DFT results

Calculations on Cs2MnI2Cl2 (#12) with r2SCAN+U+rVV10 yield an enthalpy of formation of -1.69 eV/atom.
With r²SCAN, we obtain for Y2ScAg (#99) an enthalpy of formation of -0.10 eV/atom.
Calculations on SrPtZn2 (#166) with r²SCAN yield an enthalpy of formation of -0.61 eV/atom.
Calculations on Ca2MnVO6 (P21/m) with r2SCAN+U yield an enthalpy of formation of -2.75 eV/atom.
Calculations on Cs2La2PaSe6 (#12) with r2SCAN+rVV10 yield an enthalpy of formation of -1.96 eV/atom.
With r²SCAN, we obtain for LiBa2CuP2 (#187) an enthalpy of formation of -0.97 eV/atom.
Calculations on Ca3PuBr8 (#166) with r2SCAN+rVV10 yield an enthalpy of formation of -2.15 eV/atom.
Calculations on half-Heusler LuAuPb with r²SCAN yield an enthalpy of formation of -0.72 eV/atom.